Computed values

Within rev-vdW-DF2, splitting of chemisorbed CH4 into adsorbed CH3 and a hydrogen adatom on Al-terminated NiAl(100) is found to have a carbon-hydrogen distance in the activated complex (bond being broken) of 1.44 Å, an abs(ν_imag) at the TS, rigid slab of 1299 1/cm, a net QTAIM charge on the adsorbate in the transition state of -0.71 e and a ZPVE correction to the forward barrier height of -0.15 eV.
Interstitial Al in ZnInGaO4 (space group R3m) (ordered model, charge +3, no free-carrier scattering, averaged over directions) was studied in r2SCAN + T-matrix and Boltzmann transport (remark: this method missed its lab check on dopants that give free carriers; the defect's scattering is probably a little low; the real, disordered material conducts heat much less well), where its defect concentration for a 10% reduction in lattice thermal conductivity at 300 K equals 1.2e+19 cm⁻³ and its defect concentration for a 50% reduction in lattice thermal conductivity at 300 K equals 2.1e+20 cm⁻³.
Within transition-state theory with Eckart tunneling on ωB97M-V//ωB97X-D3(BJ), gas-phase ligand exchange between SiBr4 and Al(C2H5)3 to form SiBr3CH2CH3 and Al(C2H5)2Br (remark: not checked against measurements) is found to have a log10 of the reaction efficiency k/k_coll at 100 °C in the high-pressure limit of -17.3, a log10 of the reaction efficiency k/k_coll at 200 °C in the high-pressure limit of -15.0, a log10 of the reaction efficiency k/k_coll at 300 °C in the high-pressure limit of -13.5 and a log10 of the reaction efficiency k/k_coll at 400 °C in the high-pressure limit of -12.4.
The band of the Si-C stretch of CH3 bonded to Si (mixed with the skeletal bend at Si bonded to C and three N; symmetric Si-N stretch of NH bonded to two Si; the higher in wavenumber of 2 such; one mode per cell) at the reacting site after the step N-H* + SiMe2(NMe2)2 → N-SiMe(NMe2)2* + CH4 on β-Si3N4(0001) with NH2 and NH coverages of 6.0 and 6.0 nm⁻² (cell covering 1.5 square nanometres) was studied in r2SCAN+rVV10 (remark: such values missed their lab check in r2SCAN+rVV10; the product may have lower forms), where its harmonic frequency equals 752 1/cm.
Within PBEsol ΔSCF on r2SCAN+rVV10 geometries, a surface Si atom (bonded to 3 O and F, and to N of the adsorbate; 0.9 Å below the adsorbate-free surface's top heavy atom) beside intact adsorbed Mo(NtBu)2(NMe2)2 on amorphous SiO2 with 4.1 F per nm² (coverage 0.69 per nm²) (remark: its lab check passed, but had no case like this; one small patch, and a learned potential made the glass; the surface is metastable, as it has a lower form) is found to have a Si 2p3/2 core-level binding energy (CLBE, from the surface's pre-adsorption vacuum level, aligned to one measured peak) of 108.90 eV and a Si 2p3/2 BE shift from the substrate signal of -0.35 eV.
a substitutional magnesium impurity on a host site 2.2 Å below the stepped (211) face of rhodium was studied in rev-vdW-DF2 (remark: this method missed its lab check on pure metals), where its E_sub (Mg replacing Rh, solid Mg and Rh as references) equals -1.03 eV and its E_seg (vs. equivalent site 4.5 Å deep, negative when this site is preferred) equals -0.44 eV.
Within r2SCAN+rVV10, a single Ni adatom on 1L-MoSe2 is found to have a d(ad–Se), shortest, most stable site of 2.21 Å, a height h at the preferred adsorption site, above the top atom of the clean surface of 0.96 Å, a Bader charge q in the most favorable site of 0.25 e and an abs(μ_spin) on the adatom (Hirshfeld, lowest site) of 0.00 Bohr magnetons.
The (La_{Hf}–C_{O}) defect complex in monoclinic hafnia (space group P21/c) (O site with Hf coordination number 4 and average bond distance 2.20 Å, supercell moment 1 μB for charge 0, 0 μB for charge -1) was studied in HISS (remark: such values missed their lab check), where its classical (Franck-Condon) emission energy for radiative electron capture at charge 0 equals 1.52 eV and its vertical electron photoionization energy of the defect in charge state -1 equals 3.93 eV.